| Formula | Case | Functional | Remark | Zn 1s binding energy shift without final-state effects, relative to the Zn average in the defect-free film [eV] | Zn 1s BE shift (initial state only, same atom, defective minus pristine) [eV] |
|---|---|---|---|---|---|
| InGaZnO4 quenched into the amorphous state at 270 K ps⁻¹ | Zn atom (bonded to 4 O; 3.07 Å from the defect) at interstitial H (charge +1; as a hydroxyl; nearest metals Zn at 2.3 Å, In at 2.5 Å, Zn at 2.8 Å, In at 2.9 Å and Zn at 3.1 Å) | r2SCAN | not checked against measurements; a learned potential made the glass; without the cell's charged background, about 0.2 eV higher per unit of positive charge; with the core hole its sign may differ | 0.18 | 0.15 |